Calculated properties

compound, symmetry, case, functional, result, lab value
ordered Mg0.2Zn0.8Se(100), I-4, 18.0 Å film, r²SCAN, surface formation energy 0.8 J m⁻², -
hexagonal close-packed Sn(0001), -, 21.3 Å film, r²SCAN, electron work function 4.0 eV, Sn (I41/amd): work function = 4.4 eV (clean surface in vacuum)
CoZrLiGe, F-43m, "neutral Co-on-Li antisite defect, 32-atom cell", PBEsol, net magnetic moment of the simulation cell (spin only) 2.001 μ_B; maximum site-projected spin moment 1.305 μ_B, -
InSbS4, P2/m, "freestanding sheet, 2 layers", r²SCAN+rVV10, electron affinity (EA) 6.0 eV, -